According to PBEsol, rhombohedral InGaN2 (indium gallium nitride) [R3m] has an atomic volume of 13.4 Å3/atom.

At the PBEsol level, a (11-20) slab of rhombohedral AlInPSb [R3m] (4.3 Å film) shows an ionization potential (IP) of 5.31 eV.

According to LDA, a 2D sheet of monoclinic SSe3W2 [C2/m] (2 layers) has an electron affinity of 4.15 eV.

According to LDA, the (100) surface of NbNiAl2 [I-4m2] (5.7 Å film) has an E_vac − E_F of 4.08 eV.

At the PET-OMat-S (machine-learned potential) level, monoclinic KNa2N9 (potassium sodium nitride) [C2/m] shows an incompressibility of 22 GPa.

Experimentally, In (I4/mmm) has a work function of 4.2 eV (clean surface in vacuum). According to LDA, a (001) slab of bcc indium (11.2 Å film) has an E_vac − E_F of 4.06 eV.

According to optB88-vdW, a neutral Ga vacancy (site 2 of 2) in Ga2NbSbO8 [Cm] (36-atom cell) has a total magnetic moment per cell of 3 μB and a largest on-site spin moment of 0.928 μB.

At the r2SCAN level, Pt3Al [I4/mcm] shows a DOS within ~0.4 eV of E_F of 0.477 states/eV per atom.